Simulation summary

| Compound | Case | Theory | Remark | Distance from the Sr atom to its nearest neighbour, As (charge +1) [Å] | Displacement of the Sr atom from the lattice site (charge +1) [Å] |
|---|---|---|---|---|---|
| luzonite AlGa3As4 | substitutional Sr on the Ga site, an ordered alloy | HSE06 | this charge state isn't settled | 2.88 | 0.70 |